Computed values

We ran rVV10 on a Cu-for-Nb substitution (Cu_Nb) (site 2 of 2) in NbSe₂ (niobium(IV) selenide) (P6₃/mmc, hexagonal) (1-in-12 replacement) and found that its mean density of states in a window of roughly ±0.4 eV centred on EF is 0.681 states/eV per atom.
When Sc₈Sn₂Se₃S₃ (C2/m, monoclinic) is calculated with r2SCAN, the mean density of states in a window of roughly ±0.4 eV centred on EF is 0.445 states/eV per atom and the excess enthalpy over a mechanical mixture of Cmmm Sc₄SnSe₃ and Cmmm Sc₄SnS₃ is 13.29 meV atom⁻¹.
We ran vdW-DF-cx on Bi substituting for Ti in K2TiNbO6 (P4mm) (1 in 4) and found that its mean density of states in a window of roughly ±0.4 eV centred on EF is 0.394 states/eV per atom, its total magnetization of the cell is 0.001 μ_B and its max. atomic spin moment ms is 0.000 μ_B.
We ran TM on ScAgGe (P-62m) and found that its mean density of states in a window of roughly ±0.4 eV centred on EF is 0.243 states/eV per atom.
When Ga substituting for Fe in FeSi (Pm-3m) (1 in 16) is calculated with r2SCAN, the mean density of states in a window of roughly ±0.4 eV centred on EF is 0.655 states/eV per atom.
We ran OFR2 on a neutral Si vacancy in LaRh6Si3Sb (P-6m2) (33-atom cell) and found that its mean density of states in a window of roughly ±0.4 eV centred on EF is 0.445 states/eV per atom.
We ran r2SCAN+D3(BJ) on neutral Cu at an interstitial site (Cuᵢ) in MoVS₃Se (Pmm2, orthorhombic) (cell size N_atoms = 24) and found that its mean density of states in a window of roughly ±0.4 eV centred on EF is 0.413 states/eV per atom.
When Zn substituting for Ni (12-fold site) in Ni7As2Te (I4/mmm) (2.86% Zn) is calculated with r2SCAN+SOC, the mean density of states in a window of roughly ±0.4 eV centred on EF is 0.698 states/eV per atom.